Simulation summary

1. EuZn$_{7}$V$_{16}$O$_{48}$(010) slab [No. 12]: DFT-r2SCAN workfunction 5.16 eV
2. YOsIr(103) slab [No. 74]: DFT-r2SCAN workfunction 3.99 eV
3. Mg$_{2}$PdAu$_{5}$Zn$_{2}$Al$_{2}$(01-14) slab [No. 164]: DFT-r2SCAN workfunction 4.50 eV
4. V$_{6}$WRu(104) slab [No. 139]: DFT-r2SCAN workfunction 3.98 eV
5. CoGa$_{4}$(11-23) slab [No. 166], nonmagnetic calculation: DFT-r2SCAN workfunction 4.39 eV
6. TiTaFeCoAs$_{2}$(110) slab [No. 11]: DFT-r2SCAN workfunction 4.26 eV
7. RhPdAuIn2 [P2/m], (11-3) surface: r2SCAN+rVV10 workfunction 4.75 eV
8. CsCl-type YRh(221) slab: DFT-r2SCAN workfunction 3.10 eV
9. Na2Hf3N4 [R-3m], (0001) surface: DFT-r2SCAN workfunction 3.59 eV
10. Sc2Zr3In10Pb5 [F222], (101) surface: DFT-r2SCAN workfunction 3.89 eV
11. V$_{4}$Mn$_{2}$CoSi(11-20) slab [No. 166]: DFT-r2SCAN workfunction 4.42 eV
12. Ti$_{2}$RuBe(102) slab [No. 123]: DFT-r2SCAN workfunction 4.39 eV
13. As$_{3}$Se$_{4}$(11-2) slab [No. 12]: r2SCAN+D4 workfunction 4.63 eV
14. TiPd8 [I4/mmm], (301) surface: DFT-r2SCAN workfunction 4.95 eV
15. Th [Fm-3m], (100) surface: DFT-r2SCAN workfunction 3.43 eV [experimental value: Th (Fm-3m): work function 3.41 eV]
16. LiCoGa$_{2}$(331) slab [No. 225]: r2SCAN+rVV10 workfunction 3.74 eV
17. Ce$_{4}$Ni$_{3}$N$_{7}$(017) slab [No. 71], nonmagnetic calculation: r2SCAN+rVV10 workfunction 3.95 eV
18. VW(110) slab [No. 221]: DFT-PBEsol workfunction 4.88 eV
19. BaPt$_{5}$(10-10) slab [No. 191]: DFT-r2SCAN workfunction 3.00 eV
20. Nb$_{5}$C$_{4}$H(130) slab [No. 87]: DFT-r2SCAN workfunction 3.61 eV
21. BaYGe [I4/mmm], (001) surface: DFT-r2SCAN workfunction 1.81 eV
22. CuInPb2 [Cmcm], (010) surface: DFT-r2SCAN workfunction 3.82 eV
23. Cu7Au5 [C2/m], (221) surface: DFT-r2SCAN workfunction 4.94 eV
24. Sc$_{4}$Ru$_{2}$ZnGa(101) slab [No. 123]: DFT-r2SCAN workfunction 3.47 eV
25. rock-salt scandium monoxide(311) slab: DFT-PBEsol workfunction 3.01 eV
26. YNbN$_{2}$(10-10) slab [No. 194]: DFT-r2SCAN workfunction 2.86 eV
27. Nb$_{3}$Hg(001) slab [No. 129]: DFT-r2SCAN workfunction 4.41 eV
28. HfNb$_{3}$Se$_{2}$(101) slab [No. 12]: r2SCAN+rVV10 workfunction 3.89 eV
29. ordered Hf$_{2}$IrPdSnSb$_{0.5}$As$_{0.5}$(101) slab [No. 5]: DFT-r2SCAN workfunction 4.16 eV
30. Y2MgAs2Te [P4/nmm], (001) surface: r2SCAN+rVV10 workfunction 4.82 eV
31. Sc$_{2}$Ti$_{3}$Ge$_{3}$(10-11) slab [No. 193]: DFT-r2SCAN workfunction 3.63 eV
32. MoSi(001) slab [No. 129]: DFT-r2SCAN workfunction 4.33 eV